Calculated properties

Gallium-site manganese paired with gallium-site beryllium in GaN (charge -1, spin 2, about Cs symmetry, nucleus: Ga with 4 N at 1.92 to 1.96 Å, 3.23 Å from the atom with the most spin, mean of 2 alike) was studied in HSE (remark: the isotropic part lacks core polarization), where its A$_{iso}$(⁶⁹Ga) equals 9.04 MHz and its Ga-69 dipolar hyperfine constant A$_{dip}$ (A∥ = A$_{iso}$ + 2A_dip) equals 0.66 MHz.